DFT results

the reaction Si(CH3)2(OH)* → Si(CH3)(OH)* + CH3* on Mo(110) / harmonic transition-state theory on r2SCAN+rVV10//rev-vdW-DF2 (remark: the same calculation in rev-vdW-DF2 missed its lab check on barriers) / lg(k$_{fwd}$/s⁻¹) at 200 °C 7.4 / lg(k$_{fwd}$/s⁻¹) at 300 °C 8.3 / lg(k$_{fwd}$/s⁻¹) at 400 °C 8.9 / log10 of the site-normalized backward rate constant in s⁻¹ at unit coverages, 300 °C 4.3
the reaction cyclo[CH(O)CHCHCHCHCH]* → C6H6* + O* on Ru(0001) / harmonic transition-state theory on optB88-vdW//rev-vdW-DF2 (remark: the same calculation in rev-vdW-DF2 missed its lab check on barriers) / lg(k$_{fwd}$/s⁻¹) at 200 °C 8.5 / lg(k$_{fwd}$/s⁻¹) at 300 °C 9.3 / lg(k$_{fwd}$/s⁻¹) at 400 °C 9.9 / log10 of the site-normalized backward rate constant in s⁻¹ at unit coverages, 300 °C -3.5